1. SrSc2SnO6 in R32: PBEsol mean electron mass 0.40 electron masses
2. ordered In0.5Ga0.5S in R3m, no. 160: PBE+D3(BJ) mean electron mass 0.16 electron masses
3. O6 Sn1 Sr1 Ti2 in P4mm, no. 99: PBE mean electron mass 0.91 electron masses
4. O24 V1 Zr11 in Pmm2, no. 25, (001) biaxial strain, ε = +1%: PBE (remark: doubtful: the gap is so narrow that the bands may be inverted) mean electron mass 2.83 electron masses
5. GaAl3O6 in R3, +2.4% biaxial strain in the (0001) plane, other dimensions held: PBE mean electron mass 0.34 electron masses
6. LISe (LiInSe2) in Pna21, no. 33: r²SCAN+rVV10 mean electron mass 0.25 electron masses
7. Cu2 K1 Se4 V1 in Ama2, no. 40, (100) biaxial strain, ε = -3%: PBEsol (remark: doubtful) mean electron mass 2.50 electron masses
8. Ba1 Ca1 O6 Ti2 in Imm2, no. 44, +2% equibiaxial strain in (100), other strain components zero: PBEsol mean electron mass 0.94 electron masses